Computed values

Within rev-vdW-DF2, the surface step Si<sub>3</sub>H<sub>8</sub>* + Cl* ⟶ SiH<sub>3</sub>SiH<sub>2</sub>SiH<sub>2</sub>* + HCl* on CoSi<sub>2</sub>(111) terminated by Si (remark: a lower path, on which other bonds change too, may exist; DFT didn't follow the whole path) is found to have a Si-H distance in the transition state (breaking bond) of 1.88 Å, a H-Cl distance in the transition state (forming bond) of 1.52 Å, a magnitude of the transition state's imaginary frequency (rigid slab) of 649 cm-1, a net Bader charge on the adsorbate in the transition state of -0.43 e and a zero-point correction to the forward barrier of -0.15 eV.
Within r2SCAN+rVV10, the reaction O-AlMe2* → O-Al(CH2)* + CH4 (hydrogen transfer between ligands; following O-H* + AlMe3 → O-AlMe2* + CH4; the grafted Al is bonded to one O and one OH of the surface) on hydroxylated (0001) surface of α-Al<sub>2</sub>O<sub>3</sub> with a bridging OH density of 15.3 nm⁻² (periodic surface cell, 1.37 nm²) is found to have a zero-point correction to the activation barrier of -0.14 eV and a zero-point correction to the reaction energy (to the separated products) of -0.09 eV.